{"compound": "P4/nmm ZrS(001) on R-3m BaTiF6(10-10)", "method": "r2SCAN+rVV10", "shortest distance across [Å]": 2.22, "interface dipole [eV]": -1.11}
{"compound": "tetragonal AgInS₂(110) covered by cubic ScAl₃(110)", "method": "r2SCAN+rVV10", "shortest distance across [Å]": 2.37, "interface dipole [eV]": -1.18}
{"compound": "L-Mg₂NF(001) covered by cubic MgAg(100)", "method": "r2SCAN+rVV10", "shortest distance across [Å]": 2.35, "interface dipole [eV]": 1.13}
{"compound": "P-6m2 NbN(10-10) on P42/mnm MgTa2O6(100)", "method": "r2SCAN+rVV10", "shortest distance across [Å]": 2.07, "interface dipole [eV]": -0.55}